| Compound | System | Method | Remark | Isotropic part of the ²⁵Mg hyperfine tensor [MHz] | b(²⁵Mg) = (A∥ − a)/2 [MHz] |
|---|---|---|---|---|---|
| periclase (magnesium oxide) | aluminum-vacancy pair (Al_Mg–V_Mg), charge +1, spin 1, about C2v symmetry, nucleus: Mg with 6 O at 2.05 to 2.14 Å, 2.14 Å from the atom with the most spin, mean of 4 alike | r2SCAN on HSE06 geometries | the isotropic part lacks core polarization | 1.04 | -0.07 |